Computed values

| crystal | symmetry | case | experiment | functional | remark | computed E$_{gap}$ [eV] |
|---|---|---|---|---|---|---|
| hexagonal WC | - | +3.6% shear strain between [1-100] and [11-20] | unstrained WC (P-6m2): band gap = 0 eV (a metal, no gap) | r²SCAN | - | 0.00 |
| PdAuAg$_{6}$ intermetallic | P4/mmm | - | - | DFT-LDA | - | 0.00 |
| indium scandium oxide (InScO$_{3}$) | P6$_{3}$/mmc | - | - | PBEsol0 | - | 4.57 |
| VOCl | - | 2D slab, -2% biaxial strain in its plane | - | HSE | - | 2.34 |
| HfZrS2Se2 | P-3m1 | -2% biaxial strain in the (0001) plane | - | HSEsol | doubtful: the step to a band edge, which was taken from another method's bands, may not hold here | 0.26 |
| Ga2NI | P-6m2 | on the lattice of Ga2NBr | - | DFT-LDA | - | 0.00 |
| In2TeS | Ima2 | +2% uniaxial strain along [100] | - | GGA-PBEsol | - | 0.00 |
| cadmium tin zinc oxide (CdSn$_{2}$ZnO$_{4}$) | P4mm | on the lattice of MgSn2ZnO4 | - | r²SCAN+rVV10 | - | 1.03 |